DFT results

transition-state theory on optB88-vdW//r2SCAN+rVV10 (no better than guessing on published processes) predicts that the initial uptake of MoOCl4 after the inhibitor aniline (100 Pa; a layer with a one-molecule gap in each cell wherever it stays) on clean W(110) surface versus an a-SiO2 surface with 4.1 OH groups per nm² (precursor gas at 10 Pa) (remark: r2SCAN+rVV10 missed its lab check on sticking probabilities; first steps on ideal surfaces, not a film's selectivity; one patch of a glass that a learned potential made; the slab has a lower form; this approach missed its lab check on selectivity; uptake on W(110) may be too high) has a log10 of the W(110)/SiO2 uptake rate ratio at 250 °C of 1.1, a log10 of the W(110)/SiO2 uptake rate ratio at 400 °C of 1.9 and a log10 of the W(110)/SiO2 uptake rate ratio at 550 °C of 2.4.